Crystal; Symmetry; System; Method; Net magnetic moment [μB per atom]
VBa₃O₅; #140; -; DFT-r2SCAN; 0.00
NiFeB; #69; -1.5% uniaxial deformation along [001]; DFT-PBE; 0.62